DFT results

## orthorhombic Zr2ZnN (Cmcm, No. 63)
SG4 results
remark: doubtful: it includes the strain energy of another functional's geometry
formation energy: -1.12 eV/atom

## YAgGe (P63/mmc)
r²SCAN+SOC results
formation energy: -0.66 eV/atom

## trigonal Sr2Ag2PBi (P3m1, No. 156)
DFT (r2SCAN) results
formation energy: -0.74 eV/atom

## tetragonal Ba2MgCu3Sb4 (P-4m2, No. 115)
hybrid DFT (HSE06) results
remark: doubtful: it includes the strain energy of another functional's geometry
formation energy: -0.67 eV/atom

## TaRh2Ni (Amm2)
AM05 results
remark: doubtful: it includes the strain energy of another functional's geometry
formation energy: -0.51 eV/atom

## trigonal Ni2TeSe3S3 (P-31m, No. 162), (2,2) superlattice
DFT (PBEsol) results
formation energy: -0.16 eV/atom

## TiCoNiAl2 (Pm), 1 + 1 superlattice
DFT (r2SCAN) results
remark: doubtful: it includes the strain energy of another functional's geometry
formation energy: -0.19 eV/atom

## RuO2 (Pa-3)
SevenNet-l3i5 (machine-learned potential) results
formation energy: -0.92 eV/atom
observed: RuO2 (tetragonal, P42/mnm): formation enthalpy = -305 kJ/mol, or -1.054 eV/atom (298 K)